Computed values

DFT-r2SCAN predicts that a sheet of In4TeSe2S has an effective mass of electrons of 0.21 m_e.
vdW-DF gives MgZn2O3 [Imm2] (-1% uniaxial strain along [010]) an effective mass of electrons of 0.25 m_e.
rev-vdW-DF2 gives SnMoO5 [P21/m] (+1.6% biaxial strain in the (001) plane, other dimensions held) (remark: doubtful: the k-points may have missed a band edge, or a crossing of bands) an effective mass of electrons of 2.80 m_e.
DFT-r2SCAN predicts that Li2TaVO6 [R-3] (on the lattice of Li2TaPO6) has an effective mass of electrons of 0.70 m_e.
DFT-PBEsol predicts that Y2InN3 [I4/mmm] (remark: doubtful) has an effective mass of electrons of 0.25 m_e.
LDA+U predicts that LiLaTi2O6 [Pmm2] (remark: doubtful) has an effective mass of electrons of 0.90 m_e.
DFT-PBEsol gives ScPb2TaO6 [Pmm2] (-1% biaxial strain in the (001) plane) an effective mass of electrons of 0.32 m_e.
DFT-PBE predicts that MgCd2ZnSe4 [I-4] (+1.2% biaxial strain in the (001) plane) has an effective mass of electrons of 0.10 m_e.
GLLB-SC predicts that Ge2SiN4 [P21/m] (+2.4% biaxial strain in the (001) plane) has an effective mass of electrons of 0.33 m_e.
r2SCAN+rVV10 gives lead metaantimonate [R3] an effective mass of electrons of 1.82 m_e.
DFT-PBE gives ordered Ge0.125Si0.875C [R3m] an effective mass of electrons of 0.49 m_e.
DFT-r2SCAN predicts that SnSi11 [Cm] (remark: doubtful: the gap is so narrow that the bands may be inverted) has an effective mass of electrons of 0.28 m_e.
DFT (LDA) predicts that SnSiGeO6 [P1] has an effective mass of electrons of 0.47 m_e.
DFT-PBE predicts that TiSiC2 [P3m1] (remark: doubtful) has an effective mass of electrons of 0.78 m_e.
DFT-PBEsol gives Ba2SnTiO6 [P4mm] an effective mass of electrons of 0.51 m_e.
DFT-PBEsol predicts that ordered Ga0.5Al0.5As [Cm] has an effective mass of electrons of 0.09 m_e.